DFT results

1. layer of atomic O on the TiN(100) surface, 9.8 at./nm² of O: rev-vdW-DF2 (remark: this method missed its lab check on pure metals; metastable, as a structure with a displaced host atom lies over 1 eV lower) mean adsorption energy per O atom (O taken from gaseous H2O minus H2, negative if exothermic) 0.57 eV
2. layer of atomic O on the Rh(111) surface, 14.2 at./nm² of O: BEEF-vdW on rescaled rev-vdW-DF2 geometries (remark: the same calculation in rev-vdW-DF2 missed its lab check on pure metals) mean adsorption energy per O atom (O taken from gaseous H2O minus H2, negative if exothermic) 1.06 eV
3. layer of atomic O on the Si-terminated MnP-type RhSi(011) surface, axes b < a < c, 10.1 O atoms/nm²: r2SCAN+rVV10 on rescaled rev-vdW-DF2 geometries (remark: the same calculation in rev-vdW-DF2 missed its lab check on pure metals; the layer reconstructs the surface, and other reconstructions may be lower; metastable, as a structure with a displaced host atom lies over 1 eV lower) mean adsorption energy per O atom (O taken from gaseous H2O minus H2, negative if exothermic) -0.32 eV
4. layer of O atoms adsorbed on the (100) surface of CoSi terminated by Co and Si, 5.1 at./nm² of O: RPBE on rescaled rev-vdW-DF2 geometries (remark: the same calculation in rev-vdW-DF2 missed its lab check on pure metals; the clean slab may be magnetic) mean adsorption energy per O atom (O taken from gaseous H2O minus H2, negative if exothermic) 0.03 eV